DFT-r2SCAN predicts that Co1 Ge1 Zn1 (P4<sub>2</sub>/mmc, no. 131) has a Re ε<sub>r</sub> at 633 nm wavelength of 3.7 and an imaginary part of the dielectric function at 633 nm of 6.4.
DFT-r2SCAN gives Au6 La2 Sn1 (P-3m1, no. 164) a Re ε<sub>r</sub> at 633 nm wavelength of -6.4 and an imaginary part of the dielectric function at 633 nm of 18.
DFT-r2SCAN predicts that Ga3 Rh1 Sn2 Y3 (P-62m, no. 189) has a Re ε<sub>r</sub> at 633 nm wavelength of 12 and an imaginary part of the dielectric function at 633 nm of 21.
DFT-r2SCAN predicts that Rh2 Sn1 Y1 (Fm-3m, no. 225) has a Re ε<sub>r</sub> at 633 nm wavelength of 0.35 and an imaginary part of the dielectric function at 633 nm of 13.
DFT-r2SCAN predicts that C1 Ga1 Ti3 (P4/mbm, no. 127) has a Re ε<sub>r</sub> at 633 nm wavelength of 12 and an imaginary part of the dielectric function at 633 nm of 21.
DFT-r2SCAN predicts that Al4 Ni1 Pt3 Sr2 (P-4m2, no. 115) has a Re ε<sub>r</sub> at 633 nm wavelength of -9.7 and an imaginary part of the dielectric function at 633 nm of 17.
DFT-r2SCAN predicts that ordered ZnIn<sub>0.5</sub>Ga<sub>1.5</sub> (C2/m, no. 12) has a Re ε<sub>r</sub> at 633 nm wavelength of -29 and an imaginary part of the dielectric function at 633 nm of 38.
DFT-r2SCAN predicts that Al1 Mo1 Ni6 (P4/mmm, no. 123) has a Re ε<sub>r</sub> at 633 nm wavelength of -9.9 and an imaginary part of the dielectric function at 633 nm of 37.
DFT-r2SCAN gives Au1 Ni1 Ta6 (Pm-3, no. 200) a Re ε<sub>r</sub> at 633 nm wavelength of -0.68 and an imaginary part of the dielectric function at 633 nm of 34.
r²SCAN+U gives BaMnAsO6 (P312) a Re ε<sub>r</sub> at 633 nm wavelength of 3.1 and an imaginary part of the dielectric function at 633 nm of 0.24.
DFT-r2SCAN predicts that Cu2 Nb1 Pd8 (C2/m, no. 12) has a Re ε<sub>r</sub> at 633 nm wavelength of -13 and an imaginary part of the dielectric function at 633 nm of 32.
DFT-r2SCAN gives ordered Sr<sub>0.25</sub>Ca<sub>0.75</sub>Mg<sub>2</sub> (R3m, no. 160) a Re ε<sub>r</sub> at 633 nm wavelength of -15 and an imaginary part of the dielectric function at 633 nm of 5.0.
DFT-r2SCAN gives Ca3 Cu2 Ni4 (C2/m, no. 12) a Re ε<sub>r</sub> at 633 nm wavelength of -4.9 and an imaginary part of the dielectric function at 633 nm of 14.
DFT-r2SCAN gives Ag2 Pt1 Sc3 (P4/mmm, no. 123) a Re ε<sub>r</sub> at 633 nm wavelength of -3.8 and an imaginary part of the dielectric function at 633 nm of 6.6.
DFT-r2SCAN gives Ag2 Ge4 La3 Rh2 (Immm, no. 71) a Re ε<sub>r</sub> at 633 nm wavelength of 3.6 and an imaginary part of the dielectric function at 633 nm of 14.
DFT-r2SCAN gives Cu1 Rh5 Sc6 (Immm, no. 71) a Re ε<sub>r</sub> at 633 nm wavelength of -5.5 and an imaginary part of the dielectric function at 633 nm of 10.
DFT-r2SCAN gives Ag4 F12 K3 (Im-3, no. 204) a Re ε<sub>r</sub> at 633 nm wavelength of -3.4 and an imaginary part of the dielectric function at 633 nm of 0.81.
DFT-r2SCAN gives Cu1 In1 Pt1 Zr1 (F-43m, no. 216) a Re ε<sub>r</sub> at 633 nm wavelength of 0.53 and an imaginary part of the dielectric function at 633 nm of 16.
DFT-r2SCAN gives Sc3AuGa5 (P-62m) a Re ε<sub>r</sub> at 633 nm wavelength of 11 and an imaginary part of the dielectric function at 633 nm of 31.
DFT-r2SCAN gives Ga8 In1 Mg2 (P4/mmm, no. 123) a Re ε<sub>r</sub> at 633 nm wavelength of -42 and an imaginary part of the dielectric function at 633 nm of 29.
DFT-r2SCAN predicts that Bi1 Ca3 Pd12 (P4/mmm, no. 123) has a Re ε<sub>r</sub> at 633 nm wavelength of -1.8 and an imaginary part of the dielectric function at 633 nm of 23.
r²SCAN+rVV10 predicts that La3 Sb5 Ti1 (P6<sub>3</sub>/mcm, no. 193) has a Re ε<sub>r</sub> at 633 nm wavelength of 5.5 and an imaginary part of the dielectric function at 633 nm of 19.
DFT-r2SCAN predicts that Al1 Co1 Zn1 Zr1 (F-43m, no. 216) has a Re ε<sub>r</sub> at 633 nm wavelength of 6.6 and an imaginary part of the dielectric function at 633 nm of 20.
DFT-r2SCAN gives La3Ga3Al2 (Cmcm) a Re ε<sub>r</sub> at 633 nm wavelength of 1.1 and an imaginary part of the dielectric function at 633 nm of 19.